Calculated properties

According to r²SCAN, the Ti_i defect in MgZn3Se4 (P-43m, No. 215) (ordered alloy) (remark: the spin is unsure; a lower state may be missing) has an on-site magnetic moment of Ti in the +1 charge state, integrated over the PAW sphere of 1.99 Bohr magnetons.